First-principles data

With LDA, we obtain for a (001)-oriented film of CaIn2Ir4Ge4 (about 13 Å thick (on the ordered crystal's own axes), with Sn for the outermost Ge) a work function of 4.7 eV.